Simulation summary

GGA-PBEsol predicts that tetragonal Ru$_3$Nb (space group I4/mmm) has an atomic volume of 14.3 A^3/atom.